[G0W0 from r²SCAN] RbLi2ErBr4Cl2 [C2] (remark: 4f levels left out): offset of the lowest direct bandgap above the fundamental bandgap in one-shot GW before excitonic corrections = 0.00 eV